Relaxed structures from a DFT study of the reaction O-AlMe(OiPr)* + H2O → O-Al(OH)(OiPr)* + CH4 (co-reactant's ligand exchange; following O-H* + AlMe2(OiPr) → O-AlMe(OiPr)* + CH4; the grafted Al is bonded to one O and one OH of the surface) on hydroxylated monoclinic HfO2(-111), with 2.3 terminal OH and 2.3 bridging OH per nm²

They can include metastable forms and reference structures, such as a clean host or a free molecule. Learned potentials proposed many of the starting structures, and made any amorphous part.

A slab (AlC4H21Hf36O79), relaxed in r2SCAN+rVV10 with the first 45 atoms held:
141
Lattice="11.8704 0 0 -4.9449 11.0328 0 0 0 30" pbc="T T F"
H 5.751 0.775 6.004
H 0.148 4.439 6
H 6.411 8.122 6.001
O 6.536 0.742 6.556
O 0.933 4.409 6.553
O 7.196 8.091 6.554
H 7.313 2.317 6.789
H 1.708 5.995 6.787
H -3.897 9.674 6.787
O 7.827 3.063 7.194
O 2.221 6.74 7.193
O -3.384 10.418 7.194
O 10.59 0.437 7.717
O 4.985 4.115 7.717
O -0.62 7.793 7.717
O 4.18 0.523 7.891
O -1.425 4.201 7.891
O 4.84 7.878 7.891
O 1.743 1.992 8.309
Hf 9.5 2.307 8.263
O 8.008 5.67 8.308
Hf 3.895 5.984 8.263
O 2.403 9.348 8.307
Hf -1.71 9.662 8.263
Hf 6.26 0.164 8.485
O 8.253 0.694 8.528
Hf 3.756 2.563 8.468
Hf 0.655 3.841 8.484
O 2.648 4.372 8.528
Hf -1.849 6.241 8.467
Hf 6.92 7.519 8.484
O -2.957 8.05 8.527
Hf 4.416 9.918 8.467
Hf 0.508 0.409 8.787
Hf 6.774 4.087 8.787
Hf 1.168 7.764 8.787
O 5.817 2.116 9.188
O 0.213 5.793 9.187
O 6.478 9.47 9.187
O -0.556 2.245 9.378
O 5.71 5.923 9.378
O 0.104 9.6 9.378
O 8.502 3.201 9.728
O 2.897 6.879 9.728
O -2.708 10.556 9.728
O 3.698 2.759 10.435
O -1.91 6.442 10.433
O 4.363 10.118 10.433
O 6.613 0.161 10.795
O 1.004 3.821 10.786
O 7.275 7.502 10.788
O 0.204 0.297 10.937
O 6.473 3.972 10.939
O 0.861 7.657 10.942
Hf 5.487 1.976 11.294
Hf -0.114 5.659 11.293
Hf 6.157 9.33 11.295
Hf -0.273 2.272 11.543
Hf 5.996 5.953 11.546
O 4.222 0.415 11.615
O -1.382 4.089 11.616
O 4.889 7.767 11.621
Hf 0.389 9.639 11.584
O 9.615 1.681 11.669
Hf 8.515 3.5 11.746
O 4.02 5.357 11.667
Hf 2.904 7.176 11.749
O -1.584 9.034 11.686
Hf -2.691 10.846 11.76
Hf 8.364 0.107 11.979
Hf 2.754 3.801 11.976
Hf -2.85 7.471 11.986
O 2.438 9.154 12.335
O 1.761 1.788 12.356
O 8.035 5.469 12.356
O 7.23 1.955 12.538
O 1.629 5.632 12.491
O -3.969 9.307 12.506
O 4.557 3.008 12.844
O -1.063 6.675 12.844
O 5.219 10.361 12.842
O -0.314 2.507 13.58
O 5.981 6.192 13.579
O 0.381 9.907 13.606
O 8.8 3.518 13.913
O 3.204 7.185 13.913
O -2.396 10.876 13.96
O 2.412 3.673 14.053
O -3.189 7.327 14.083
O 3.107 11.021 14.075
Hf 1.459 1.675 14.494
Hf 7.734 5.36 14.514
Hf 2.112 9.029 14.499
Hf 7.581 1.929 14.742
O -0.018 5.047 14.737
O 6.261 8.74 14.724
O 5.606 1.399 14.81
Hf 4.486 3.224 14.801
Hf 1.979 5.595 14.794
Hf -1.114 6.88 14.807
Hf -3.612 9.279 14.803
Hf 5.157 10.55 14.805
O 0.231 0.091 15.014
Hf -1.266 3.462 15.043
O 6.521 3.764 15.029
Hf 5.001 7.145 15.032
O 0.897 7.413 14.972
Hf -0.605 10.826 15.187
O 4.055 5.239 15.415
O -1.554 8.887 15.413
O 9.598 1.58 15.468
O 3.233 1.727 15.514
O -2.349 5.329 15.579
O 3.942 9.007 15.564
O 1.2 9.973 16.03
O 0.409 2.704 16.101
O 6.683 6.394 16.101
H 0.929 3.459 16.489
H 7.195 7.146 16.498
O 1.698 4.992 16.726
O 7.96 8.711 16.739
O 7.315 1.351 16.855
H 2.503 4.949 17.249
H 8.182 1.424 17.272
H -3.103 8.648 17.257
O 4.57 0.244 17.358
Al 1.4 10.955 17.457
H 2.782 1.156 17.745
H 4.568 2.889 17.758
C 3.719 0.959 18.271
C 4.357 2.284 18.645
H 3.223 10.023 18.981
C 2.174 10.305 19.117
H 5.303 2.129 19.173
H -1.935 10.17 19.176
H 3.696 2.859 19.297
C 3.446 0.088 19.483
H 1.655 9.412 19.477
H 7.094 0.005 19.929
H -0.576 10.917 20.031
H 2.746 0.584 20.158

A slab (AlC4H23Hf36O80), relaxed in r2SCAN+rVV10 with the first 45 atoms held:
144
Lattice="11.8704 0 0 -4.9449 11.0328 0 0 0 30" pbc="T T F"
H 5.751 0.775 6.004
H 0.148 4.439 6
H 6.411 8.122 6.001
O 6.536 0.742 6.556
O 0.933 4.409 6.553
O 7.196 8.091 6.554
H 7.313 2.317 6.789
H 1.708 5.995 6.787
H -3.897 9.674 6.787
O 7.827 3.063 7.194
O 2.221 6.74 7.193
O -3.384 10.418 7.194
O 10.59 0.437 7.717
O 4.985 4.115 7.717
O -0.62 7.793 7.717
O 4.18 0.523 7.891
O -1.425 4.201 7.891
O 4.84 7.878 7.891
O 1.743 1.992 8.309
Hf 9.5 2.307 8.263
O 8.008 5.67 8.308
Hf 3.895 5.984 8.263
O 2.403 9.348 8.307
Hf -1.71 9.662 8.263
Hf 6.26 0.164 8.485
O 8.253 0.694 8.528
Hf 3.756 2.563 8.468
Hf 0.655 3.841 8.484
O 2.648 4.372 8.528
Hf -1.849 6.241 8.467
Hf 6.92 7.519 8.484
O -2.957 8.05 8.527
Hf 4.416 9.918 8.467
Hf 0.508 0.409 8.787
Hf 6.774 4.087 8.787
Hf 1.168 7.764 8.787
O 5.817 2.116 9.188
O 0.213 5.793 9.187
O 6.478 9.47 9.187
O -0.556 2.245 9.378
O 5.71 5.923 9.378
O 0.104 9.6 9.378
O 8.502 3.201 9.728
O 2.897 6.879 9.728
O -2.708 10.556 9.728
O 3.7 2.767 10.434
O -1.911 6.45 10.435
O 4.369 10.121 10.433
O 6.614 0.165 10.789
O 1.003 3.823 10.792
O 7.283 7.503 10.796
O 0.206 0.295 10.941
O 6.473 3.974 10.94
O 0.86 7.658 10.946
Hf 5.487 1.976 11.292
Hf -0.128 5.67 11.311
Hf 6.166 9.327 11.295
Hf -0.273 2.275 11.541
Hf 5.999 5.958 11.545
O 4.216 0.418 11.593
O -1.387 4.084 11.608
O 4.891 7.769 11.606
Hf 0.39 9.644 11.58
O 9.615 1.68 11.669
Hf 8.512 3.5 11.744
O 4.021 5.357 11.668
Hf 2.908 7.18 11.741
O -1.578 9.034 11.705
Hf -2.692 10.844 11.758
Hf 8.366 0.11 11.972
Hf 2.754 3.799 11.97
Hf -2.83 7.46 12.013
O 2.441 9.162 12.321
O 1.763 1.791 12.352
O 8.029 5.469 12.363
O 7.224 1.951 12.538
O 1.636 5.632 12.492
O -3.965 9.304 12.522
O 5.219 10.357 12.844
O 4.551 2.999 12.85
O -1.083 6.635 12.869
O -0.308 2.515 13.58
O 5.972 6.198 13.581
O 0.402 9.975 13.592
O 8.794 3.503 13.899
O 3.239 7.197 13.892
O -2.399 10.895 13.955
O 2.404 3.68 14.06
O -3.187 7.324 14.12
O 3.114 11.03 14.074
Hf 1.461 1.68 14.485
Hf 7.728 5.355 14.512
Hf 2.12 9.045 14.47
Hf 7.583 1.932 14.739
Hf 1.985 5.626 14.732
O 6.26 8.747 14.738
O 5.61 1.411 14.838
Hf 4.485 3.231 14.805
O -0.008 5.049 14.783
O 0.901 7.44 14.783
Hf -3.611 9.289 14.805
Hf 5.158 10.555 14.806
Hf -1.134 6.881 14.903
O 0.232 0.101 15.02
Hf -1.278 3.47 15.039
O 6.516 3.767 15.033
Hf 5.006 7.154 15.038
Hf -0.611 10.839 15.174
O 4.021 5.243 15.425
O -1.554 8.928 15.401
O 9.602 1.586 15.474
O 3.229 1.736 15.52
O 9.494 5.275 15.571
O 3.937 9.013 15.566
O 1.174 9.918 16.042
O 0.409 2.705 16.118
O 6.676 6.39 16.105
H 0.908 3.441 16.521
H 7.194 7.141 16.499
O -3.899 8.698 16.739
O 7.333 1.316 16.85
O 1.639 5.329 16.775
H 0.351 6.289 17.137
O -0.449 6.9 17.09
H 8.21 1.377 17.248
H -0.085 7.794 17.173
H 2.435 5.329 17.313
H -3.094 8.606 17.255
O 4.576 0.237 17.358
Al 1.404 10.935 17.444
H 2.791 1.147 17.756
H 4.572 2.883 17.768
C 3.73 0.949 18.277
C 4.371 2.272 18.653
H 3.195 9.907 18.943
C 2.166 10.25 19.099
H 5.322 2.114 19.171
H -1.915 10.153 19.179
H 3.716 2.842 19.315
C 3.462 0.074 19.488
H 1.606 9.391 19.483
H 2.199 10.989 19.905
H -0.559 10.908 20.037
H 2.758 0.564 20.163

A slab (AlC4H23Hf36O80), relaxed in r2SCAN+rVV10 with the first 45 atoms held:
144
Lattice="11.8704 0 0 -4.9449 11.0328 0 0 0 30" pbc="T T F"
H 5.751 0.775 6.004
H 0.148 4.439 6
H 6.411 8.122 6.001
O 6.536 0.742 6.556
O 0.933 4.409 6.553
O 7.196 8.091 6.554
H 7.313 2.317 6.789
H 1.708 5.995 6.787
H -3.897 9.674 6.787
O 7.827 3.063 7.194
O 2.221 6.74 7.193
O -3.384 10.418 7.194
O 10.59 0.437 7.717
O 4.985 4.115 7.717
O -0.62 7.793 7.717
O 4.18 0.523 7.891
O -1.425 4.201 7.891
O 4.84 7.878 7.891
O 1.743 1.992 8.309
Hf 9.5 2.307 8.263
O 8.008 5.67 8.308
Hf 3.895 5.984 8.263
O 2.403 9.348 8.307
Hf -1.71 9.662 8.263
Hf 6.26 0.164 8.485
O 8.253 0.694 8.528
Hf 3.756 2.563 8.468
Hf 0.655 3.841 8.484
O 2.648 4.372 8.528
Hf -1.849 6.241 8.467
Hf 6.92 7.519 8.484
O -2.957 8.05 8.527
Hf 4.416 9.918 8.467
Hf 0.508 0.409 8.787
Hf 6.774 4.087 8.787
Hf 1.168 7.764 8.787
O 5.817 2.116 9.188
O 0.213 5.793 9.187
O 6.478 9.47 9.187
O -0.556 2.245 9.378
O 5.71 5.923 9.378
O 0.104 9.6 9.378
O 8.502 3.201 9.728
O 2.897 6.879 9.728
O -2.708 10.556 9.728
O 3.7 2.765 10.433
O -1.912 6.447 10.438
O 4.368 10.117 10.433
O 6.614 0.164 10.79
O 1.001 3.826 10.792
O 7.283 7.502 10.797
O 0.206 0.293 10.94
O 6.472 3.974 10.939
O 0.861 7.658 10.945
Hf 5.486 1.975 11.292
Hf -0.13 5.67 11.315
Hf 6.166 9.326 11.295
Hf -0.273 2.273 11.538
Hf 5.999 5.957 11.546
O 4.217 0.417 11.598
O -1.386 4.085 11.617
O 4.891 7.768 11.612
Hf 0.389 9.642 11.58
O 9.614 1.68 11.665
Hf 8.511 3.499 11.743
O 4.02 5.358 11.666
Hf 2.908 7.181 11.741
O -1.581 9.033 11.698
Hf -2.691 10.843 11.758
Hf 8.366 0.109 11.972
Hf 2.754 3.8 11.969
Hf -2.829 7.459 12.017
O 1.764 1.792 12.348
O 2.44 9.16 12.325
O 8.027 5.468 12.364
O 7.224 1.953 12.536
O 1.635 5.635 12.496
O -3.965 9.302 12.523
O 4.551 3.004 12.847
O 5.221 10.357 12.843
O -1.076 6.647 12.876
O -0.312 2.493 13.575
O 5.967 6.192 13.584
O 0.393 9.952 13.593
O 8.79 3.506 13.899
O 3.223 7.193 13.896
O -2.401 10.898 13.951
O 2.403 3.675 14.057
O -3.19 7.317 14.123
O 3.113 11.029 14.071
Hf 1.462 1.675 14.482
Hf 7.726 5.355 14.513
Hf 2.113 9.044 14.48
Hf 7.577 1.93 14.74
O -0.015 5.035 14.748
Hf 1.978 5.619 14.733
O 6.259 8.743 14.74
O 5.604 1.414 14.818
Hf 4.481 3.229 14.803
Hf -3.612 9.288 14.8
Hf 5.157 10.554 14.805
Hf -1.121 6.895 14.913
O 0.899 7.432 14.865
O 0.232 0.097 15.023
Hf -1.278 3.462 15.021
O 6.512 3.768 15.035
Hf 5 7.152 15.037
Hf -0.607 10.837 15.18
O 4.012 5.244 15.429
O -1.56 8.929 15.385
O 9.598 1.584 15.472
O 3.227 1.736 15.521
O 9.485 5.269 15.596
O 3.936 9.012 15.563
O 1.193 9.967 16.019
O 0.401 2.704 16.114
O 6.671 6.391 16.109
H 0.911 3.441 16.506
H 7.19 7.144 16.498
O -3.886 8.697 16.74
O 1.623 5.264 16.772
O 7.323 1.337 16.853
H 0.334 6.15 17.132
O -0.551 6.645 17.12
H 8.201 1.395 17.249
H -3.067 8.645 17.241
H 2.416 5.29 17.315
O 4.578 0.247 17.356
Al 1.404 10.941 17.448
H -1.196 6.035 17.496
H 2.78 1.128 17.758
H 4.532 2.89 17.778
C 3.723 0.941 18.278
C 4.344 2.271 18.661
H 3.216 9.948 18.943
C 2.181 10.27 19.1
H 5.298 2.124 19.175
H -1.888 10.128 19.169
H 3.682 2.827 19.328
C 3.468 0.056 19.485
H 1.634 9.398 19.471
H 2.199 11.005 19.91
H -0.551 10.904 20.034
H 2.753 0.53 20.16

A slab (AlC4H23Hf36O80), relaxed in r2SCAN+rVV10 with the first 45 atoms held:
144
Lattice="11.8704 0 0 -4.9449 11.0328 0 0 0 30" pbc="T T F"
H 5.751 0.775 6.004
H 0.148 4.439 6
H 6.411 8.122 6.001
O 6.536 0.742 6.556
O 0.933 4.409 6.553
O 7.196 8.091 6.554
H 7.313 2.317 6.789
H 1.708 5.995 6.787
H -3.897 9.674 6.787
O 7.827 3.063 7.194
O 2.221 6.74 7.193
O -3.384 10.418 7.194
O 10.59 0.437 7.717
O 4.985 4.115 7.717
O -0.62 7.793 7.717
O 4.18 0.523 7.891
O -1.425 4.201 7.891
O 4.84 7.878 7.891
O 1.743 1.992 8.309
Hf 9.5 2.307 8.263
O 8.008 5.67 8.308
Hf 3.895 5.984 8.263
O 2.403 9.348 8.307
Hf -1.71 9.662 8.263
Hf 6.26 0.164 8.485
O 8.253 0.694 8.528
Hf 3.756 2.563 8.468
Hf 0.655 3.841 8.484
O 2.648 4.372 8.528
Hf -1.849 6.241 8.467
Hf 6.92 7.519 8.484
O -2.957 8.05 8.527
Hf 4.416 9.918 8.467
Hf 0.508 0.409 8.787
Hf 6.774 4.087 8.787
Hf 1.168 7.764 8.787
O 5.817 2.116 9.188
O 0.213 5.793 9.187
O 6.478 9.47 9.187
O -0.556 2.245 9.378
O 5.71 5.923 9.378
O 0.104 9.6 9.378
O 8.502 3.201 9.728
O 2.897 6.879 9.728
O -2.708 10.556 9.728
O 3.701 2.77 10.433
O -1.911 6.457 10.437
O 4.371 10.122 10.431
O 6.614 0.165 10.787
O 1.003 3.825 10.792
O 7.287 7.502 10.798
O 0.207 0.296 10.942
O 6.474 3.975 10.941
O 0.859 7.658 10.946
Hf 5.485 1.976 11.292
Hf -0.131 5.672 11.312
Hf 6.17 9.325 11.293
Hf -0.271 2.277 11.542
Hf 6 5.959 11.545
O 4.214 0.418 11.59
O -1.388 4.084 11.6
O 4.893 7.767 11.602
Hf 0.389 9.644 11.579
O 9.618 1.677 11.673
Hf 8.514 3.496 11.742
O 4.024 5.358 11.671
Hf 2.908 7.18 11.739
O -1.579 9.035 11.712
Hf -2.693 10.844 11.759
Hf 8.365 0.108 11.967
Hf 2.754 3.802 11.97
Hf -2.831 7.462 12.025
O 2.444 9.161 12.316
O 1.765 1.794 12.352
O 8.033 5.467 12.364
O 7.223 1.951 12.535
O 1.636 5.634 12.491
O -3.967 9.305 12.527
O 4.55 2.999 12.85
O 5.217 10.34 12.843
O -1.091 6.626 12.875
O -0.303 2.53 13.579
O 5.984 6.211 13.584
O 0.413 9.985 13.585
O 8.798 3.498 13.895
O 3.248 7.198 13.89
O -2.397 10.908 13.959
O 8.063 -0.001 14.069
O 2.41 3.687 14.062
O -3.199 7.324 14.145
Hf 1.466 1.689 14.484
Hf 7.741 5.344 14.501
Hf 2.122 9.046 14.466
Hf 7.582 1.93 14.739
Hf 1.988 5.631 14.738
O 5.61 1.413 14.834
Hf 4.487 3.232 14.805
O 0.002 5.045 14.8
O 0.905 7.44 14.774
O 6.272 8.753 14.798
Hf -3.587 9.304 14.825
Hf 5.158 10.56 14.796
Hf -1.129 6.882 14.912
O 0.224 0.116 14.993
Hf -1.275 3.47 15.043
O 6.518 3.768 15.027
Hf 5.005 7.154 15.034
Hf -0.606 10.836 15.172
O -1.529 8.912 15.346
O 4.034 5.25 15.428
O 9.601 1.585 15.478
O 3.232 1.747 15.526
O 9.492 5.262 15.568
O 3.937 9.012 15.565
O 1.193 9.933 16.029
O 0.408 2.698 16.127
O 6.684 6.372 16.124
H 0.909 3.427 16.537
H 7.24 7.052 16.547
O 1.663 5.378 16.784
O -3.741 9.007 16.818
O 7.318 1.33 16.856
H 0.367 6.311 17.142
O -0.481 6.852 17.093
O 4.566 0.209 17.341
H 8.188 1.401 17.267
H 2.46 5.374 17.32
H -0.239 7.766 17.295
H 7.332 9.277 17.279
Al 1.397 10.938 17.442
H 2.74 1.039 17.72
H 4.476 2.773 18.043
C 3.645 0.79 18.279
C 4.238 2.067 18.844
H -2.041 9.897 18.87
H 3.215 9.983 18.959
C 2.161 10.25 19.096
C -1.633 10.793 19.341
H 5.158 1.857 19.398
H 1.652 9.341 19.431
H 3.537 2.549 19.528
H -0.741 10.524 19.913
H 2.121 10.957 19.929
H 2.566 0.155 20.034

A slab (AlC4H23Hf36O80), relaxed in r2SCAN+rVV10 with the first 45 atoms held:
144
Lattice="11.8704 0 0 -4.9449 11.0328 0 0 0 30" pbc="T T F"
H 5.751 0.775 6.004
H 0.148 4.439 6
H 6.411 8.122 6.001
O 6.536 0.742 6.556
O 0.933 4.409 6.553
O 7.196 8.091 6.554
H 7.313 2.317 6.789
H 1.708 5.995 6.787
H -3.897 9.674 6.787
O 7.827 3.063 7.194
O 2.221 6.74 7.193
O -3.384 10.418 7.194
O 10.59 0.437 7.717
O 4.985 4.115 7.717
O -0.62 7.793 7.717
O 4.18 0.523 7.891
O -1.425 4.201 7.891
O 4.84 7.878 7.891
O 1.743 1.992 8.309
Hf 9.5 2.307 8.263
O 8.008 5.67 8.308
Hf 3.895 5.984 8.263
O 2.403 9.348 8.307
Hf -1.71 9.662 8.263
Hf 6.26 0.164 8.485
O 8.253 0.694 8.528
Hf 3.756 2.563 8.468
Hf 0.655 3.841 8.484
O 2.648 4.372 8.528
Hf -1.849 6.241 8.467
Hf 6.92 7.519 8.484
O -2.957 8.05 8.527
Hf 4.416 9.918 8.467
Hf 0.508 0.409 8.787
Hf 6.774 4.087 8.787
Hf 1.168 7.764 8.787
O 5.817 2.116 9.188
O 0.213 5.793 9.187
O 6.478 9.47 9.187
O -0.556 2.245 9.378
O 5.71 5.923 9.378
O 0.104 9.6 9.378
O 8.502 3.201 9.728
O 2.897 6.879 9.728
O -2.708 10.556 9.728
O 3.704 2.762 10.433
O -1.908 6.451 10.432
O 4.361 10.125 10.436
O 6.622 0.161 10.805
O 1.005 3.825 10.779
O 7.273 7.505 10.794
O 0.204 0.298 10.941
O 6.475 3.971 10.942
O 0.86 7.659 10.944
Hf 5.495 1.973 11.295
Hf -0.114 5.659 11.291
Hf 6.142 9.341 11.314
Hf -0.273 2.275 11.538
Hf 5.996 5.957 11.543
O 4.224 0.416 11.601
O -1.388 4.092 11.593
O 4.884 7.762 11.615
Hf 0.393 9.643 11.583
O 9.62 1.68 11.686
Hf 8.515 3.498 11.743
O 4.021 5.357 11.665
Hf 2.901 7.174 11.75
O -1.584 9.033 11.686
Hf -2.687 10.849 11.752
Hf 8.384 0.095 12.008
Hf 2.756 3.805 11.968
Hf -2.85 7.47 11.982
O 1.767 1.796 12.338
O 2.433 9.153 12.345
O 8.036 5.472 12.352
O 1.621 5.628 12.49
O -3.965 9.309 12.511
O 7.235 1.95 12.552
O 4.559 3.004 12.845
O -1.07 6.665 12.851
O 5.201 10.323 12.87
O -0.292 2.573 13.564
O 5.986 6.202 13.579
O 0.372 9.91 13.607
O 8.8 3.535 13.907
O 3.196 7.164 13.901
O -2.361 10.886 13.938
O 2.422 3.683 14.049
O -3.199 7.336 14.09
O 3.111 11.02 14.116
Hf 1.469 1.691 14.46
Hf 7.736 5.363 14.502
Hf 2.104 9.02 14.499
Hf 7.582 1.939 14.746
Hf -3.606 9.31 14.748
O 0.239 0.119 14.838
O 5.607 1.406 14.823
Hf 4.487 3.228 14.801
O -0.017 5.059 14.771
Hf 1.977 5.592 14.801
Hf -1.118 6.887 14.813
O 6.268 8.742 14.784
Hf 5.134 10.545 14.906
Hf -1.272 3.475 15.033
O 6.522 3.772 15.031
Hf 4.987 7.147 15.028
O 0.89 7.414 14.98
Hf -0.602 10.834 15.19
O 4.06 5.243 15.425
O -1.59 8.891 15.425
O 9.598 1.624 15.47
O 3.23 1.729 15.514
O -2.356 5.341 15.58
O 3.908 8.951 15.555
O 1.185 9.964 16.033
O 0.389 2.663 16.111
O 6.679 6.386 16.117
H 0.916 3.411 16.502
H 7.176 7.111 16.538
O 1.713 4.958 16.729
O -3.96 9.055 16.79
O 7.327 1.335 16.856
O 5.797 10.591 17.104
H 11.11 0.451 17.179
H 2.526 4.916 17.238
H 6.601 9.983 17.154
H 8.199 1.388 17.265
H -3.164 9.039 17.329
O 4.574 0.251 17.368
Al 1.405 10.944 17.458
H 4.629 2.9 17.742
H 2.809 1.203 17.751
C 3.744 0.991 18.276
C 4.407 2.309 18.635
H 3.23 10.014 18.961
C 2.182 10.291 19.115
H 5.35 2.141 19.164
H -1.935 10.223 19.21
H 3.758 2.903 19.282
C 3.462 0.14 19.501
H 1.667 9.398 19.479
H 2.165 11.024 19.928
H -0.561 10.959 20.046
H 2.773 0.655 20.174

A slab (AlC3H19Hf36O80), relaxed in r2SCAN+rVV10 with the first 45 atoms held:
139
Lattice="11.8704 0 0 -4.9449 11.0328 0 0 0 30" pbc="T T F"
H 5.751 0.775 6.004
H 0.148 4.439 6
H 6.411 8.122 6.001
O 6.536 0.742 6.556
O 0.933 4.409 6.553
O 7.196 8.091 6.554
H 7.313 2.317 6.789
H 1.708 5.995 6.787
H -3.897 9.674 6.787
O 7.827 3.063 7.194
O 2.221 6.74 7.193
O -3.384 10.418 7.194
O 10.59 0.437 7.717
O 4.985 4.115 7.717
O -0.62 7.793 7.717
O 4.18 0.523 7.891
O -1.425 4.201 7.891
O 4.84 7.878 7.891
O 1.743 1.992 8.309
Hf 9.5 2.307 8.263
O 8.008 5.67 8.308
Hf 3.895 5.984 8.263
O 2.403 9.348 8.307
Hf -1.71 9.662 8.263
Hf 6.26 0.164 8.485
O 8.253 0.694 8.528
Hf 3.756 2.563 8.468
Hf 0.655 3.841 8.484
O 2.648 4.372 8.528
Hf -1.849 6.241 8.467
Hf 6.92 7.519 8.484
O -2.957 8.05 8.527
Hf 4.416 9.918 8.467
Hf 0.508 0.409 8.787
Hf 6.774 4.087 8.787
Hf 1.168 7.764 8.787
O 5.817 2.116 9.188
O 0.213 5.793 9.187
O 6.478 9.47 9.187
O -0.556 2.245 9.378
O 5.71 5.923 9.378
O 0.104 9.6 9.378
O 8.502 3.201 9.728
O 2.897 6.879 9.728
O -2.708 10.556 9.728
O 3.699 2.759 10.435
O -1.91 6.443 10.433
O 4.363 10.119 10.434
O 6.613 0.161 10.796
O 1.005 3.821 10.786
O 7.274 7.502 10.787
O 0.203 0.297 10.937
O 6.473 3.972 10.94
O 0.861 7.657 10.943
Hf 5.487 1.976 11.294
Hf -0.114 5.658 11.293
Hf 6.156 9.33 11.295
Hf -0.273 2.272 11.543
Hf 5.996 5.953 11.546
O 4.222 0.415 11.615
O -1.382 4.089 11.613
O 4.889 7.767 11.621
Hf 0.39 9.639 11.584
O 9.614 1.681 11.669
Hf 8.515 3.501 11.745
O 4.02 5.356 11.667
Hf 2.904 7.176 11.749
O -1.584 9.034 11.687
Hf -2.692 10.846 11.759
Hf 8.364 0.107 11.981
Hf 2.754 3.801 11.976
Hf -2.85 7.472 11.986
O 2.437 9.154 12.336
O 1.761 1.788 12.355
O 8.035 5.47 12.355
O 7.23 1.955 12.54
O 1.628 5.632 12.491
O -3.969 9.307 12.505
O 4.557 3.004 12.845
O -1.063 6.675 12.843
O 5.217 10.36 12.844
O -0.312 2.512 13.578
O 5.982 6.195 13.578
O 0.382 9.909 13.608
O 8.801 3.522 13.912
O 3.203 7.183 13.912
O -2.397 10.874 13.959
O 2.413 3.673 14.053
O -3.188 7.328 14.082
O 3.105 11.02 14.078
Hf 1.457 1.676 14.493
Hf 7.734 5.361 14.513
Hf 2.114 9.028 14.5
Hf 7.586 1.932 14.743
O -0.017 5.049 14.739
O 6.261 8.74 14.724
O 5.61 1.398 14.821
Hf 4.488 3.223 14.802
Hf 1.98 5.595 14.793
Hf -1.113 6.881 14.807
Hf -3.614 9.278 14.803
Hf 5.156 10.551 14.808
O 0.231 0.092 15.013
Hf -1.266 3.463 15.043
O 6.522 3.765 15.024
Hf 5.002 7.145 15.032
O 0.897 7.414 14.973
Hf -0.612 10.825 15.182
O 4.056 5.238 15.415
O -1.553 8.888 15.412
O 9.601 1.581 15.459
O 3.232 1.724 15.51
O -2.348 5.331 15.578
O 3.942 9.004 15.559
O 1.202 9.971 16.038
O 0.41 2.705 16.1
O 6.683 6.393 16.1
H 0.93 3.459 16.489
H 7.194 7.145 16.499
O 1.702 4.994 16.727
O 7.962 8.709 16.739
O 7.315 1.374 16.858
H 2.51 4.942 17.244
H 8.16 1.436 17.32
H -3.103 8.65 17.259
O 4.563 0.247 17.354
Al 1.388 10.998 17.424
H 4.57 2.897 17.744
H 2.782 1.164 17.759
C 3.725 0.97 18.275
C 4.374 2.293 18.636
O 2.112 10.592 18.911
H 5.326 2.134 19.149
H -1.915 10.185 19.199
H 3.725 2.871 19.297
H 1.978 9.77 19.377
C 3.472 0.104 19.495
H -0.537 10.94 20.023
H 2.783 0.602 20.179
